## Sn3SSe3Te2 [P3m1]
rVV10 results
density of states within about 0.2 eV of the Fermi level: 0.369 states/eV per atom
shear modulus (Hill average): 10.90 GPa
Young's modulus (Hill average): 28.99 GPa
elastic constant C11: 60.69 GPa
elastic constant C12: 26.05 GPa
elastic constant C13: 20.40 GPa

## ScPt5Si [P4/mmm]
DFT (LDA) results
volume: 15.2 Å³ per atom

## Li4BaSb2 [R-3m], same cell size and shape as Li4BaAs2
DFT-HSE06 results
theoretical band gap: 0.65 eV

## HfInZn [P4/nmm]
OFR2 results
density of states within about 0.2 eV of the Fermi level: 0.549 states/eV per atom

## YIr2B2C [I4/mmm]
DFT-PBEsol results
resistivity at 300 K: 13.8 μΩ cm

## NbCuIn2 [P4/mmm]
DFT-r2SCAN results
resistivity at 300 K: 9.6 μΩ cm

## HfNbSn [I4/mmm]
BLYP results
formation energy: -0.16 eV per atom

## Al3AsSb2 [I-4m2], -2.4% biaxial strain in the (001) plane
TPSS results
volume: 26.9 Å³ per atom

## MgScNO [Pmma]
DFT-PBEsol results
static dielectric constant: 15.1

## Sr2MgSb2 [Cmc2_1], -2.4% strain along the [001] axis, no transverse cell relaxation
AM05 results
energy relative to the unstrained cell: 2.151 meV/atom
uniaxial stress, positive in tension: -0.803 GPa

## Ba2TiPbO6 [Fm-3m]
mBEEF results
remark: doubtful
hole mass (harmonic mean over directions): 1.306 m_e

## Ca3ZnO4 [Pm-3m]
rigid-ion Morse (force field) results
elastic Debye temperature: 591.1 K